Computed values

CrTeI (P3m1, #156); r2SCAN+rVV10; effective mass of holes in the a–b plane 2.1 m₀; hole effective mass along the c axis 0.36 m₀
auerbakhite (Tl2MnAs2S5); r²SCAN; hole effective mass along the c axis 1.0 m₀; hole effective mass along b 1.7 m₀; mh* along a 16 m₀
Na6WN4 (P63mc); r²SCAN; effective mass of holes in the a–b plane 6.3 m₀; hole effective mass along the c axis 8.3 m₀
CsRb2ZnH5 (I4/mcm, #140); r²SCAN; effective mass of holes in the a–b plane 1.5 m₀; hole effective mass along the c axis 0.57 m₀
EuMnOS (P63mc); r²SCAN; effective mass of holes in the a–b plane 38 m₀
Li(N2H4)2(BH4) (Pca21); r2SCAN+rVV10; mh* along a 5.8 m₀; hole effective mass along the c axis 6.5 m₀; hole effective mass along b 13 m₀
Cs2Tl2Se3 (C2/m, #12); r2SCAN+rVV10; hole effective mass at 14° from the normal to the bc plane 0.51 m₀; hole effective mass along b 0.96 m₀; valence-band hole effective mass at an angle of 14° to c 4.4 m₀
C2H5LiO2 (Pbca); r2SCAN+rVV10; mh* along a 5.1 m₀; hole effective mass along b 11 m₀; hole effective mass along the c axis 39 m₀
Er2GeCl2 (P-3m1, #164); r2SCAN+rVV10; effective mass of holes in the a–b plane 0.64 m₀; hole effective mass along the c axis 18 m₀
C12H8FeN4S2 (C2/c, #15); r2SCAN+rVV10; hole effective mass along the c axis 1.1 m₀; hole effective mass along b 8.5 m₀
MnIn2Zr2S6 (C2/m, #12); r²SCAN; mh at 3° to the (001) plane normal 0.19 m₀; mh* (3° from a) 0.64 m₀; hole effective mass along b 2.2 m₀
C15H20ClNO3 (P-1, #2); r2SCAN+rVV10; hole effective mass at 2° from the b axis 10 m₀
La2NiTiO6 (R-3, #148); r2SCAN+U; effective mass of holes in the a–b plane 3.8 m₀; hole effective mass along the c axis 3.4 m₀
Cs2PrBiS4 (P2/m, #10); r2SCAN+rVV10; mh* along a 0.30 m₀; mh* (⊥ ab plane) 1.6 m₀; hole effective mass along b 1.9 m₀
Na3Y2CrO6 (C2/m, #12); r2SCAN+U; effective mass of holes in a direction inclined at 15° to [10−1] 4.7 m₀; effective mass of holes in a direction inclined at 16° to [101] 7.8 m₀; hole effective mass along b 12 m₀
YGaSe2 (R-3m, #166); r2SCAN+rVV10; effective mass of holes in the a–b plane 0.25 m₀; hole effective mass along the c axis 0.17 m₀